DFT results

| formula | case | functional | remark | surface reaction energy ΔE, each adsorbate in its own cell [eV] |
|---|---|---|---|---|
| the reaction HCHO* → HCO* + H* on Rh(111) precovered with 2.5 Me-amd per nm² | 1.57 nm² cell, Me-amd: N,N'-dimethylacetamidinate | RPBE//rev-vdW-DF2 | not checked against measurements | -0.55 |